DFT results

Formula & Space group & Method & Reflectance (450 nm) [%] & Reflectance (550 nm) [%] & Reflectance (633 nm) [%] & Reflectance (650 nm) [%] \\
\hline
Ba2CaPt4In3 & P-4m2 & r²SCAN & 36 & 51 & 56 & 57 \\
MgPd5In4 & P4/mmm & r²SCAN & 39 & 42 & 62 & 70 \\
GaIr5Mg2B2 & P4/mbm & r²SCAN & 46 & 43 & 45 & 45 \\
Al2Ag3Sc & P63/mmc & r²SCAN & 54 & 51 & 54 & 55 \\
AuCuV2 & P4mm & r²SCAN & 59 & 59 & 60 & 60 \\
SnAuCa2 & P4/mmm & r²SCAN & 45 & 56 & 68 & 70 \\
NiMnZrSi2 & I-4m2 & r²SCAN & 47 & 49 & 51 & 52 \\
Zn7CuY2 & P-4m2 & r²SCAN & 38 & 62 & 76 & 77 \\
Ga3RhZr3Ge2 & P-62m & r²SCAN & 50 & 48 & 53 & 53 \\
Ca2Au3AlGe4 & P-4m2 & r²SCAN & 48 & 47 & 50 & 50 \\
Pt5GeSb & P4/mmm & r²SCAN & 60 & 61 & 60 & 60 \\
Cu2IrNiSc4 & R-3m & r²SCAN & 38 & 43 & 44 & 45 \\
AlZn2Pd3Zr3 & Amm2 & r²SCAN & 53 & 58 & 60 & 60 \\
La2Ir3Ga & R-3m & r²SCAN & 52 & 52 & 56 & 58 \\
Al2GaNi5 & Cmmm & r²SCAN & 46 & 59 & 64 & 65 \\
RuScY & I4mm & r²SCAN & 44 & 47 & 51 & 52 \\